Calculated properties

With RPBE at r²SCAN's lattice, we obtain for the Hf_Zr-Si_Zr associate in baddeleyite (zirconium dioxide) (defect charge -1, C1 point symmetry) an interatomic distance d_Si–O from the defect Si, averaged over 3 adjacent O atoms of 1.695 angstrom.
With r²SCAN on HSE06 geometries, we obtain for interstitial Cl in diamond cubic Si (Fd-3m) (charge 0, spin 1/2, about C2 symmetry, nucleus: Si with 4 Si at 2.35 to 2.36 Å, 3.25 Å from the atom with the most spin, mean of 2 alike) (remark: the cell is far too small for this state; sensitive to the k-mesh) a net unpaired spin inside the atomic Voronoi polyhedron of 0.011 electrons.
With r2SCAN, we obtain for an O atom (neighbours Ga at 1.89 Å (which has 4 O), Ga at 1.93 Å (3 O), Zn at 2.02 Å (5 O), In at 2.35 Å (5 O); 2.51 Å from the defect) at an O vacancy holding one H (charge +1; as H on metal; the missing O was bonded to 2 In, 1 Ga and 1 Zn; nearest metals Ga at 1.9 Å, Zn at 2.1 Å, In at 2.3 Å, In at 2.7 Å and In at 3.2 Å) in amorphous 3:2:1 indium-gallium-zinc oxide (remark: such values missed their lab check; a learned potential made the glass; the sign means little, as η is near 1) a ¹⁷O quadrupole coupling constant (C_Q) of -3.21 MHz and an EFG tensor asymmetry of 0.97.
With DD-RSH-CAM, we obtain for Na on Ti's site in rhombohedral BaTiO3 (R3m) an ε(-/3-) − E_v of 1.76 eV and an E_c − ε(-/3-) of 3.43 eV.
Calculations on one impact of a neutral 25 eV Ne atom on amorphous SiO₂ surface with a free OH density of 1.4 nm⁻² (perpendicular impact, aimed 0.34 Å laterally from an O atom 0.6 Å beneath the top and 1.46 Å from a Si atom 1.2 Å beneath the top, 0 K slab, at the instant of greatest force on the projectile) with PBEsol on r²SCAN geometries (remark: not checked against measurements; one trajectory, not a mean; a learned potential made the glass) yield a potential energy change ΔE_pot from the resting slab and far-off projectile of 11.00 eV.
With r2SCAN, we obtain for a Zn atom (with a share of the trapped electrons; neighbours O at 1.90, 2.03 and 2.11 Å; nearest metal Ga at 2.43 Å; 2.58 Å from the defect) at an O vacancy holding one H (charge -1; as H on metal; the missing O was bonded to 1 Ga and 3 Zn; nearest metals Zn at 1.7 Å, Zn at 1.9 Å, Ga at 2.2 Å, Zn at 2.6 Å and Ga at 3.2 Å) in a-GaZnO (Ga:Zn = 1:1) (remark: a learned potential made the glass; metals trap two of the electrons) a change in atomic-sphere s occupancy Δn_s (same atom, with the defect minus without) of 0.08.
With a collision-limit estimate on CCSD(T)//PBE0-D3(BJ), we obtain for the gas-phase reaction NbCl5(NH3) → NbCl5 + NH3 (remark: not checked against measurements) an upper bound on log10(k∞/s⁻¹) at 200 °C of 5.1, an upper bound on log10(k∞/s⁻¹) at 300 °C of 7.1 and an upper bound on log10(k∞/s⁻¹) at 400 °C of 8.6.
With PBEsol on r²SCAN geometries, we obtain for Y impurity in cubic W (tungsten) (No. 229) (remark: the same calculation in r2SCAN missed its lab check on differences between solutes) an equilibrium activation enthalpy of vacancy-assisted diffusion, with its most stable site as the zero of energy of 4.86 eV.
With RPBE, we obtain for Fe5 cluster on Cu(100) (lowest total energy among the structures sampled, no cluster-surface reaction) (remark: the same calculation in r2SCAN+rVV10 missed its lab check) a cluster binding energy per atom vs. separated adatoms on the surface (positive = bound) of 0.81 eV, a reaction energy for cluster(N) → cluster(N−1) + isolated adatom, all adsorbed of 0.99 eV, a formation energy per atom with respect to bulk metal of 0.97 eV, an average binding energy per atom of the supported cluster, free-atom reference (positive = bound) of 3.30 eV and a splitting energy into 3-atom + 2-atom adsorbed clusters of 1.34 eV.
Calculations on Al at the Si position neighboring vanadium at the Si position in 4H-silicon carbide (No. 186) (4H polytype, charge -1, spin 1/2, on the hexagonal site of Si and the quasi-cubic site of Si, about Cs symmetry, nucleus: Si with 4 C at 1.86 to 1.89 Å, 3.1 Å from the atom with the most spin, mean of 4 alike) with PBEsol on HSE06 geometries (remark: the isotropic part lacks core polarization) yield a ²⁹Si a_iso of -37.4 MHz and a ²⁹Si dipolar hyperfine coupling T (A∥ = a_iso + 2T) of -1.61 MHz.
With r²SCAN+rVV10, we obtain for the band of the rock of NH2 bonded to Si (4 modes per cell) at the reacting site before the step Ru(chd)(CO)3 → Ru(chd)(CO)2* + CO (chd = 1,3-cyclohexadiene) on (0001) surface of β-Si₃N₄ bearing 6.0 NH₂ and 6.0 NH per square nanometer (simulation cell of 1.5 nm²) (remark: not checked against measurements; less sure, as it couples to atoms that were held) a surface-normal component of the infrared intensity per cell of 7.4 km/mol.
Calculations on the reaction O-H* + InCl3 → O-InCl2* + HCl (first ligand exchange) on amorphous InGaZnO4 with 6.9 OH per nm² (1.16 nm² cell) with transition-state theory on r²SCAN+rVV10 (remark: this method missed its lab check on barriers; a lower path may exist; a more strongly bound state lies off this path; one patch of a glass that a learned potential made; the gas binds more strongly elsewhere, from where a barrier would be higher; the products lie above the transition state) yield a log10(k/s⁻¹) from the adsorbed state at 100 °C of -4.6, a log10(k/s⁻¹) from the adsorbed state at 200 °C of -0.7, a log10(k/s⁻¹) from the adsorbed state at 300 °C of 1.9 and a log10(k/s⁻¹) from the adsorbed state at 400 °C of 3.7.
With PBEsol ΔSCF on HSE06 geometries, we obtain for a C atom (bonded to 1 N at 1.62 Å and 4 Si at 1.84 to 1.88 Å; bonded to the added N; 1.7 Å into the 4H-SiC from the interface at the Si face (0001) of 4H-SiC) at a C dangling bond (backed by three Si, a C adatom over a second-layer C) with N in place of the C (charge +2; 0.1 Å into the 4H-SiC from the interface at the Si face (0001) of 4H-SiC) in a stack of SiO₂/4H-SiC structure with polar interfaces (remark: atoms' shifts narrowly missed their lab check; one small model of the interface; a final state kept from drawing electrons into an empty level) a C 1s core-level shift relative to the same atom in the defect-free structure of 3.50 eV, a C 1s binding-energy shift excluding final-state screening, vs. the same atom with no defect of 3.57 eV and a final-state (screening) contribution to the C 1s binding energy shift relative to the same atom in the defect-free structure of -0.07 eV.
Calculations on the reaction Ge-Se + HF → Ge-F + H-Se of one molecule with one Ge-Se bond in amorphous GeSe2 (at one 2.41 Å bond picked as typical, with the attacked Ge bonded to 4 Se, and the leaving Se to 2 Ge at an angle of 103° to the bond) with r²SCAN+rVV10 (remark: a learned potential made the glass; a higher saddle may lie on the way) yield a theoretical supercell bandgap at the Γ point in the transition state of 1.27 eV.
With r2SCAN, we obtain for a Ga atom (bonded to 4 O; 2.46 Å from the defect) at interstitial H (charge +1; as a hydroxyl; nearest metals Zn at 2.2 Å, Ga at 2.5 Å, Zn at 2.5 Å, Zn at 2.9 Å and Ga at 3.0 Å) in a-GaZnO (Ga:Zn = 1:2) (remark: not checked against measurements; a learned potential made the glass; without the cell's charged background, about 0.2 eV higher per unit of positive charge; with the core hole its sign may differ) an initial-state gallium 1s core-electron binding energy minus its mean value in the film without defects of 0.17 eV and an initial-state contribution to the Ga 1s binding energy shift, referenced to the same atom with no defect present of 0.34 eV.
With optB86b-vdW on r²SCAN geometries, we obtain for vacancy-mediated Hf diffusion in tetragonal NbAl₃ (niobium trialuminide) (No. 139) (substituting for Al, as a complex with a vacant Al site) (remark: not checked against measurements) a vacancy–solute binding energy, positive for attraction of 0.19 eV.